RPBE ΔSCF on r²SCAN+rVV10 geometries predicts that a surface Ta atom (bonded to H and 10 Ta, and to N of the adsorbate; level with the adsorbate-free surface's top heavy atom) beside the adsorbed product of the step NH3 → NH2* + H* (NH3 dissociates at a bond to H) on bare Ta(110) (coverage 0.81 per nm²) (remark: the product may have lower forms) has a Ta 4f7/2 core-level binding energy (CLBE, Fermi-level reference, aligned to one measured peak) of 22.12 eV and a XPS chemical shift of Ta 4f7/2 from the substrate component of 0.55 eV.